DFT results

Crystal, Case, Theory, Remark, Result
gaseous Re(O)H, name: hydridooxorhenium, B2GP-PLYP-D3(BJ)//ωB97X-D3(BJ), not checked against measurements; a ground state's spin is unsure, ionization energy without geometry relaxation 9.03 eV; IP_ad 8.42 eV; VEA 1.05 eV; electron affinity (adiabatic) 1.18 eV
m-HfO2(-111) chlorinated to 9.2 Cl per nm², "reaction Hf* + Cl* + Hacac(g) → Hf(acac)* + HCl(g) at a top Hf atom (originally bonded to 4 O and 3 Cl), in-plane supercell area: 1.31 nm2", r2SCAN+rVV10, not checked against measurements; includes the strain of a crowded layer; may include a rearrangement of the surface, reaction energy of ligand uptake -1.09 eV